First-principles data

At the LDA level, Hg2Cd2Se2STe (space group Pm) shows a formation energy of -0.34 eV/atom.